Relaxed structures from a DFT study of an ordered monolayer of the thiol C10H5F17S (R-SH → RS* + ½ H2, R = 1H,1H,2H,2H-perfluorodecyl) on bare WC(0001), ending in W

They can include metastable forms, forms that only their symmetry keeps from distorting, and reference structures, such as a clean host or a free molecule. Many lattices were held, and may come from another functional. Learned potentials proposed many of the starting structures, and made any amorphous part.

A slab (22 C, 17 F, 4 H, 1 S and 16 W atoms), relaxed in rev-vdW-DF2 with the first 12 atoms held:
60
Lattice="-5.0353 -2.9071 0 2.5176 -4.3607 0 0 0 42" pbc="T T F"
W -2.518 -4.361 1
W 0 -2.907 1
W -2.518 -1.454 1
W 0 0 1
C -0.839 -4.361 2.416
C -3.357 -2.907 2.416
C 1.678 -2.907 2.416
C -0.839 -1.454 2.416
W -2.518 -4.361 3.833
W 0 -2.907 3.833
W -2.518 -1.454 3.833
W 0 0 3.833
C -0.839 -4.36 5.27
C -3.358 -2.906 5.264
C 1.675 -2.904 5.265
C -0.841 -1.453 5.266
W -2.517 -7.266 6.681
W -2.519 -4.36 6.685
W -0.001 -2.91 6.688
W -2.516 -1.454 6.687
C -3.358 -2.899 8.12
C 1.678 -2.908 8.122
C -0.832 -1.448 8.128
C -0.837 -4.365 8.157
W -2.578 -4.351 9.508
W 0.027 -2.883 9.502
W -2.486 -1.476 9.517
W -0.001 -0.007 9.471
S -0.985 -4.591 11.301
H 0.108 -2.369 11.915
H 1.585 -4.406 12.465
C -0.232 -3.267 12.466
H -1.092 -2.986 13.093
C 0.917 -3.924 13.208
F -3.241 -4.603 13.386
F -1.919 -6.31 13.92
H 0.566 -4.714 13.893
C -3.224 -5.855 13.972
C 1.446 -2.747 15.477
F 0.155 -2.28 15.524
F -2.733 -3.435 15.666
F 1.486 -3.968 16.093
F -1.37 -5.12 16.151
C -2.653 -4.663 16.261
C -2.977 -4.485 17.79
F -4.265 -4.047 17.908
F -2.172 -2.237 17.931
F -2.86 -5.697 18.403
F -0.737 -3.878 18.36
C -2.026 -3.46 18.521
C -2.298 -3.29 20.06
F -3.589 -2.879 20.23
F -1.529 -1.026 20.201
F -0.057 -2.642 20.604
F -2.132 -4.497 20.676
C -1.356 -2.254 20.768
C -1.589 -2.088 22.307
F -2.858 -1.711 22.573
F -0.748 -1.127 22.755
F -1.323 -3.235 22.966

A slab (22 C, 17 F, 4 H, 1 S and 16 W atoms), relaxed in rev-vdW-DF2 with the first 12 atoms held:
60
Lattice="-5.0353 2.9071 0 0 -5.8142 0 0 0 42" pbc="T T F"
W 0 -2.907 1
W -2.518 -1.453 1
W 0 0 1
W -2.518 1.454 1
C -0.839 -4.361 2.416
C -3.357 -2.907 2.416
C -0.839 -1.453 2.416
C -3.357 0 2.416
W 0 -2.907 3.833
W -2.518 -1.453 3.833
W 0 0 3.833
W -2.518 1.454 3.833
C -0.839 -4.361 5.26
C -3.357 -2.907 5.26
C -0.839 -1.453 5.265
C -3.357 0 5.26
W 0 -2.907 6.682
W -2.518 -1.454 6.683
W 0 0 6.683
W -2.518 1.453 6.683
C -0.847 -4.366 8.119
C -3.356 -2.912 8.127
C -0.84 -1.453 8.136
C -3.348 0.005 8.117
W -5.026 -2.883 9.508
W -2.546 -1.452 9.505
W -5.015 -0.032 9.491
W -2.517 1.451 9.474
S -0.847 -1.466 11.22
H -3.579 0.917 12.844
C -0.712 -1.904 13.023
H -0.96 -2.976 13.058
H -1.485 -1.32 13.542
C -4.345 1.3 13.543
H -4.198 2.385 13.661
F -4.012 -0.762 14.667
C -4.162 0.601 14.879
F -1.794 0.756 15.059
F -0.254 -2.139 15.654
C -2.952 1.101 15.724
F -3.024 -3.349 15.779
F -3.059 -0.803 17.163
C -2.883 0.551 17.192
F -0.624 -0.069 17.537
F -1.092 -3.72 17.596
C -1.539 0.853 17.941
F -3.895 1.116 17.906
C -1.687 0.816 19.51
F -4.346 -1.872 19.585
F -2.138 -3.773 19.909
F -2.603 -0.124 19.863
C -0.353 -5.335 20.264
F -0.198 -0.878 20.274
C -0.326 -4.808 21.737
F -0.201 -3.45 21.712
F -3.002 -2.174 22.061
F -1.505 0.671 22.344
C -4.2 -2.447 22.628
F -4.307 2.035 22.817
F -4.259 -1.833 23.831

A slab (22 C, 17 F, 4 H, 1 S and 16 W atoms), relaxed in rev-vdW-DF2 with the first 12 atoms held:
60
Lattice="-5.0353 -2.9071 0 2.5176 -4.3607 0 0 0 42" pbc="T T F"
W -2.518 -4.361 1
W 0 -2.907 1
W -2.518 -1.454 1
W 0 0 1
C -0.839 -4.361 2.416
C -3.357 -2.907 2.416
C 1.678 -2.907 2.416
C -0.839 -1.454 2.416
W -2.518 -4.361 3.833
W 0 -2.907 3.833
W -2.518 -1.454 3.833
W 0 0 3.833
C -0.839 -4.36 5.269
C -3.358 -2.907 5.264
C 1.675 -2.905 5.264
C -0.842 -1.454 5.265
W -2.517 -7.266 6.681
W -2.519 -4.361 6.684
W -0.001 -2.911 6.688
W -2.516 -1.455 6.686
C -3.35 -5.814 8.117
C -3.357 -2.901 8.12
C -0.839 -1.444 8.127
C -0.835 -4.365 8.156
W -2.578 -4.354 9.509
W 0.033 -2.882 9.492
W -2.492 -1.479 9.519
W -0.004 -0.012 9.471
S -0.935 -4.526 11.262
H 0.226 -2.568 12.343
H 1.505 -4.86 12.36
C -0.148 -3.535 12.709
C 0.962 -4.43 13.231
H -0.987 -3.393 13.402
F -2.654 -5.435 13.458
H 0.563 -5.278 13.814
C 2.041 -3.733 14.041
F -4.373 -3.065 14.024
C 1.687 -3.453 15.534
F 0.435 -2.89 15.569
F -2.481 -4.154 15.731
F -1.081 -5.848 16.051
F 1.636 -4.655 16.183
C -2.354 -5.4 16.277
C -2.578 -5.28 17.827
F -1.838 -3.006 17.957
F 1.157 -2.01 18.034
F -0.346 -4.618 18.309
F -2.355 -6.501 18.392
C -1.637 -4.23 18.528
C -1.855 -4.079 20.075
F -1.064 -1.822 20.199
F -3.138 -3.664 20.293
F 0.404 -3.452 20.57
F -1.673 -5.294 20.671
C -0.888 -3.053 20.761
C -1.085 -2.888 22.305
F -2.341 -2.49 22.601
F -0.219 -1.943 22.739
F -0.825 -4.042 22.954

A slab (25 C, 17 F, 4 H, 1 S and 20 W atoms), relaxed in rev-vdW-DF2 with the first 15 atoms held:
67
Lattice="-5.0353 -5.8142 0 2.5176 -4.3607 0 0 0 42" pbc="T T F"
W -2.518 -7.268 1
W 0 -5.814 1
W -2.518 -4.361 1
W 0 -2.907 1
W 0 0 1
C -0.839 -7.268 2.416
C -3.357 -5.814 2.416
C -0.839 -4.361 2.416
C 1.678 -2.907 2.416
C -0.839 -1.454 2.416
W -2.518 -7.268 3.833
W 0 -5.814 3.833
W -2.518 -4.361 3.833
W 0 -2.907 3.833
W 0 0 3.833
C -0.839 -7.268 5.266
C -3.355 -5.814 5.26
C -0.84 -4.362 5.26
C 1.678 -2.906 5.26
C -0.839 -1.452 5.26
W -2.518 -7.267 6.686
W -5.034 -5.812 6.678
W 0 -5.813 6.685
W -2.517 -4.361 6.687
W -0.001 -2.907 6.678
C -3.352 -5.808 8.125
C -0.848 -4.357 8.122
C 1.679 -2.911 8.116
C -0.834 -1.456 8.115
C -0.836 -7.273 8.151
W -2.572 -7.268 9.512
W 0.028 -5.769 9.5
W -2.509 -4.374 9.517
W 0.021 -2.912 9.471
W -0.009 -0.02 9.471
S -0.854 -7.233 11.219
H 0.638 -5.359 12.831
F -0.697 -3.372 12.758
C -0.925 -6.85 13.044
H -1.814 -6.208 13.123
F -4.503 -6.721 13.549
H -1.117 -7.805 13.553
C 0.301 -6.11 13.567
C -1.056 -2.652 13.885
F 1.284 -2.874 14.249
C 0.264 -1.968 14.376
H 0.02 -5.574 14.486
F -1.401 -3.595 14.851
F -3.821 -5.116 15.573
F -2.432 -6.847 15.699
C 0.264 -1.468 15.865
F 1.606 -5.176 16.119
C -3.584 -6.306 16.199
F 0.344 -2.554 16.687
F -1.131 -5.261 17.394
F -2.738 -3.729 17.537
C -3.371 -6.028 17.73
C -2.293 -4.921 18.032
F -2.978 -7.188 18.328
F -4.565 -5.633 18.262
F 0.296 -3.956 19.318
F -1.266 -2.412 19.379
C -1.974 -4.716 19.551
C -0.895 -3.621 19.856
F -1.512 -5.883 20.085
F -3.122 -4.356 20.195
F -0.755 -3.531 21.197

A slab (25 C, 17 F, 4 H, 1 S and 20 W atoms), relaxed in rev-vdW-DF2 with the first 15 atoms held:
67
Lattice="-5.0353 -5.8142 0 2.5176 -4.3607 0 0 0 42" pbc="T T F"
W -2.518 -7.268 1
W 0 -5.814 1
W -2.518 -4.361 1
W 0 -2.907 1
W 0 0 1
C -0.839 -7.268 2.416
C -3.357 -5.814 2.416
C -0.839 -4.361 2.416
C 1.678 -2.907 2.416
C -0.839 -1.454 2.416
W -2.518 -7.268 3.833
W 0 -5.814 3.833
W -2.518 -4.361 3.833
W 0 -2.907 3.833
W 0 0 3.833
C -0.839 -7.266 5.26
C -3.358 -5.813 5.26
C -0.838 -4.36 5.259
C 1.678 -2.908 5.26
C -0.838 -1.453 5.265
W -2.519 -7.268 6.679
W -0.001 -5.814 6.684
W -2.517 -4.36 6.678
W 2.517 -4.359 6.686
W 0 -2.907 6.687
C -0.836 -7.27 8.117
C -3.355 -5.818 8.118
C -0.838 -4.357 8.12
C 1.675 -2.906 8.124
C -0.836 -1.458 8.148
W -2.489 -10.13 9.513
W -2.497 -7.272 9.472
W -0.055 -5.813 9.508
W -2.525 -4.38 9.469
W 0.004 -2.92 9.51
S -0.856 -1.432 11.217
F -0.963 -4.96 12.875
H -2.324 -3.03 13.016
C -0.798 -1.478 13.087
H 0.152 -1.983 13.307
H 1.784 -4.789 13.409
F -2.228 -7.416 13.629
C 0.54 -6.594 13.694
C -0.625 -5.689 13.998
F -2.967 -5.452 14.349
C -1.956 -6.367 14.471
H -1.661 -2.713 14.632
F -0.286 -4.756 14.976
F -2.977 -9.017 15.633
F 0.718 -1.439 15.823
C -1.965 -6.884 15.954
F -0.802 -7.564 16.193
C -3.17 -7.836 16.288
F -2.019 -5.806 16.788
F -0.558 -3.106 17.47
F 1.061 -4.625 17.627
C -3.359 -8.138 17.819
C 0.602 -3.436 18.116
F -2.161 -8.544 18.329
F -3.74 -6.986 18.441
F -0.425 -5.946 19.446
F -1.994 -4.408 19.396
C 0.274 -3.64 19.633
C -0.801 -4.742 19.931
F -0.201 -2.475 20.161
F 1.42 -3.99 20.285
F -0.939 -4.84 21.272

A slab (25 C, 17 F, 4 H, 1 S and 20 W atoms), relaxed in rev-vdW-DF2 with the first 15 atoms held:
67
Lattice="-5.0353 -5.8142 0 2.5176 -4.3607 0 0 0 42" pbc="T T F"
W -2.518 -7.268 1
W 0 -5.814 1
W -2.518 -4.361 1
W 0 -2.907 1
W 0 0 1
C -0.839 -7.268 2.416
C -3.357 -5.814 2.416
C -0.839 -4.361 2.416
C 1.678 -2.907 2.416
C -0.839 -1.454 2.416
W -2.518 -7.268 3.833
W 0 -5.814 3.833
W -2.518 -4.361 3.833
W 0 -2.907 3.833
W 0 0 3.833
C -0.839 -7.265 5.259
C -3.358 -5.813 5.26
C -0.839 -4.361 5.262
C 1.679 -2.907 5.263
C -0.837 -1.456 5.265
W -2.519 -7.269 6.681
W -5.034 -5.813 6.686
W 0.002 -5.814 6.687
W -2.515 -4.359 6.679
W -0.001 -2.905 6.689
C -0.843 -7.268 8.112
C -3.352 -5.807 8.104
C -0.842 -4.357 8.136
C 1.675 -2.912 8.141
C -0.832 -1.454 8.138
W -2.51 -7.241 9.471
W -5.008 -5.823 9.516
W -0.011 -5.826 9.492
W -2.551 -4.352 9.484
W -0.012 -2.934 9.518
S 1.015 -4.161 11.399
H -0.962 -6.608 12.209
F -2.121 -4.333 12.461
H -1.02 -1.789 12.641
C 0.737 -5.376 12.824
C -0.603 -6.045 13.091
F -3.292 -6.874 13.239
C -1.705 -5.123 13.528
H 1.039 -4.766 13.684
H -0.438 -6.773 13.9
F -4.034 -4.925 13.994
C -3 -5.819 14.066
F -1.287 -4.232 14.51
F 1.101 -2.659 15.222
C -2.928 -6.332 15.554
F -0.232 -0.914 15.569
F -1.733 -6.969 15.755
C -4.089 -7.319 15.933
F -2.988 -5.254 16.387
F 0.223 -4.17 17.21
F -1.399 -2.651 17.168
C 0.852 -1.879 17.456
C -0.216 -2.998 17.758
F -2.962 -8.136 17.872
F -4.512 -6.572 18.16
F -1.166 -5.563 19.03
F -2.751 -4.042 19.097
C -0.485 -3.256 19.278
C -1.535 -4.383 19.575
F 0.69 -3.611 19.875
F -0.955 -2.118 19.864
F -1.622 -4.535 20.914

A slab (28 C, 17 F, 4 H, 1 S and 24 W atoms), relaxed in rev-vdW-DF2 with the first 18 atoms held:
74
Lattice="-5.0353 5.8142 0 -5.0353 -2.9071 0 0 0 42" pbc="T T F"
W -2.518 -1.453 1
W -5.035 0 1
W 0 0 1
W -7.553 1.454 1
W -2.518 1.454 1
W -5.035 2.907 1
C -5.875 -1.453 2.416
C -3.357 0 2.416
C -5.875 1.454 2.416
C -8.392 2.907 2.416
C -3.357 2.907 2.416
C -5.875 4.361 2.416
W -2.518 -1.453 3.833
W -5.035 0 3.833
W 0 0 3.833
W -7.553 1.454 3.833
W -2.518 1.454 3.833
W -5.035 2.907 3.833
C -5.873 -1.453 5.261
C -3.355 -0.001 5.262
C -5.875 1.455 5.263
C -8.391 2.908 5.268
C -3.357 2.911 5.264
C -5.874 4.362 5.262
W -5.034 -2.907 6.689
W -2.519 -1.453 6.688
W -5.035 -0.001 6.682
W -7.554 1.453 6.691
W -2.519 1.454 6.68
W -5.038 2.907 6.684
C -5.877 -1.441 8.12
C -3.364 -0.002 8.123
C -5.874 1.454 8.128
C -3.364 2.91 8.127
C -5.878 4.348 8.121
C -8.393 2.906 8.159
W -2.489 -1.4 9.519
W -5.044 0.022 9.484
W -0.054 -0.001 9.491
W -7.537 1.403 9.527
W -2.519 1.454 9.473
W -5.024 2.889 9.483
S -8.349 2.9 11.234
H -5.719 -1.659 12.427
H -4.765 4.646 12.711
C -9.23 2.663 12.875
F -3.725 -0.089 12.963
C -5.121 -2.015 13.287
H -8.426 2.481 13.602
C -4.4 -0.837 13.911
F -6.424 0.421 13.86
H -0.792 0.494 14.037
F -4.698 2.321 14.066
C -5.362 0.124 14.678
F -3.451 -1.275 14.819
C -4.72 1.485 15.146
F -3.435 1.273 15.557
F -4.812 4.383 15.628
F -5.845 -0.557 15.764
F -6.8 2.313 15.972
C -5.483 2.181 16.33
C -4.935 3.596 16.74
F -1.873 -0.919 17.067
F -3.7 3.426 17.294
F -5.391 1.378 17.428
F -4.373 -2.483 17.6
C -5.857 4.367 17.759
F -1.742 1.456 18.343
C -5.117 5.53 18.502
F -6.34 3.498 18.692
C -1.029 0.728 19.228
F -9.322 2.09 19.442
F -5.308 -1.336 19.965
F -1.884 0.074 20.047

A slab (28 C, 17 F, 4 H, 1 S and 24 W atoms), relaxed in rev-vdW-DF2 with the first 18 atoms held:
74
Lattice="-7.5529 -4.3607 0 2.5176 -4.3607 0 0 0 42" pbc="T T F"
W -5.035 -5.814 1
W -2.518 -4.361 1
W -5.035 -2.907 1
W 0 -2.907 1
W -2.518 -1.454 1
W 0 0 1
C -3.357 -5.814 2.416
C -5.875 -4.361 2.416
C -0.839 -4.361 2.416
C -3.357 -2.907 2.416
C 1.678 -2.907 2.416
C -0.839 -1.454 2.416
W -5.035 -5.814 3.833
W -2.518 -4.361 3.833
W -5.035 -2.907 3.833
W 0 -2.907 3.833
W -2.518 -1.454 3.833
W 0 0 3.833
C -3.355 -5.814 5.259
C -5.875 -4.361 5.26
C -0.838 -4.361 5.266
C -3.356 -2.907 5.26
C 1.677 -2.907 5.26
C -0.838 -1.455 5.26
W -2.519 -7.267 6.678
W -5.036 -5.815 6.679
W -2.518 -4.361 6.686
W 0.002 -2.908 6.687
W -2.516 -1.456 6.687
W -0.001 -0.001 6.681
C -3.357 -5.819 8.119
C -5.877 -4.365 8.121
C -3.364 -2.904 8.118
C 1.676 -2.912 8.125
C -0.829 -1.457 8.125
C -0.837 -4.367 8.15
W -5.028 -5.826 9.474
W -7.534 -4.357 9.482
W -2.574 -4.361 9.504
W -5.046 -2.921 9.474
W 0.028 -2.861 9.522
W -2.505 -1.474 9.497
S -0.856 -4.391 11.23
H -1.872 -6.848 12.177
H -3.107 -5.679 12.729
C -2.119 -6.104 12.964
C -1.063 -5.01 12.985
H -0.067 -5.365 13.287
F -5.718 -4.436 13.376
H -1.358 -4.139 13.586
F -4.531 -7.138 14.022
C -2.19 -6.848 14.28
C -5.917 -3.481 14.341
F -3.543 -3.221 14.475
F 0.435 -1.841 14.859
F -2.291 -5.969 15.332
F 1.579 -4.545 15.395
C -6.147 -4.188 15.721
C 0.203 -0.844 15.763
F -5.006 -4.862 16.047
F -1.078 -3.472 16.344
F -3.861 -7.583 16.656
F -2.39 -1.781 16.941
C -0.031 -1.491 17.181
C -1.257 -2.473 17.259
F 1.094 -2.183 17.527
F -2.713 -5.042 17.892
F -0.235 -0.492 18.085
F -3.872 -3.313 18.602
C -1.47 -3.134 18.666
C -2.745 -4.035 18.787
F -0.393 -3.92 18.955
F -1.577 -2.162 19.617
F -2.771 -4.562 20.032

A slab (28 C, 17 F, 4 H, 1 S and 24 W atoms), relaxed in rev-vdW-DF2 with the first 18 atoms held:
74
Lattice="-5.0353 5.8142 0 -5.0353 -2.9071 0 0 0 42" pbc="T T F"
W -2.518 -1.453 1
W -5.035 0 1
W 0 0 1
W -7.553 1.454 1
W -2.518 1.454 1
W -5.035 2.907 1
C -5.875 -1.453 2.416
C -3.357 0 2.416
C -5.875 1.454 2.416
C -8.392 2.907 2.416
C -3.357 2.907 2.416
C -5.875 4.361 2.416
W -2.518 -1.453 3.833
W -5.035 0 3.833
W 0 0 3.833
W -7.553 1.454 3.833
W -2.518 1.454 3.833
W -5.035 2.907 3.833
C -5.875 -1.452 5.264
C -3.356 0 5.269
C -5.874 1.452 5.261
C -8.392 2.911 5.264
C -3.355 2.905 5.261
C -5.875 4.362 5.264
W -5.035 -2.905 6.685
W -2.516 -1.453 6.693
W -5.037 -0.001 6.688
W -2.519 1.45 6.688
W -7.553 1.453 6.678
W -5.034 2.906 6.681
C -5.878 -1.459 8.131
C -5.878 1.463 8.116
C -8.393 2.906 8.128
C -3.355 2.901 8.127
C -5.865 4.365 8.129
C -3.357 -0.002 8.158
W -5.093 0.014 9.506
W -7.563 1.453 9.471
W -2.5 1.472 9.518
W -10.056 2.899 9.484
W -5.037 2.918 9.473
W -7.517 4.328 9.532
S -3.542 -0.247 11.344
H -2.036 1.865 11.584
C -2.702 1.221 12.233
H -4.541 2.386 12.289
F -7.521 1.165 12.448
H -1.992 0.714 12.905
C -3.719 2.084 12.967
F -4.86 4.846 13.408
C -3.034 3.335 13.489
H -4.167 1.541 13.815
F -7.297 3.099 14.19
F -7.008 0.082 14.305
C -3.956 4.31 14.287
F -4.744 -1.522 14.585
C -8.213 2.543 15.04
F -4.649 3.59 15.225
F -2.549 -0.286 15.353
C -4.058 -2.108 15.61
F -7.557 1.958 16.085
C -3.222 -0.978 16.328
F -5.018 0.581 16.31
F -4.951 -2.645 16.493
F -2.703 1.966 16.775
C -4.079 0.049 17.148
F -7.352 4.269 17.171
C -3.255 1.224 17.778
F -5.155 2.688 18.019
F -4.71 -0.608 18.164
F -2.255 0.715 18.553
C -4.083 2.2 18.681
F -3.282 3.233 19.03
F -4.504 1.58 19.803
